First-principles data

| compound | case | functional | remark | solution energy of niobium for host + monoclinic NbON → Nb-doped host + monoclinic ZrO2 [eV per Nb] | doping-induced shift of the dopant-side vacuum level relative to the far-side vacuum level [eV] |
|---|---|---|---|---|---|
| unsupported 6-cation-layer ZrO2 (001) slab cleaved from the monoclinic P21/c phase | 2×1, no adsorbates, 1 Nb_Zr + 1 N_O / 54 Å², dopants in the outermost cation layer | r2SCAN on r2SCAN+rVV10 geometries | not checked against measurements | -0.208 | -0.29 |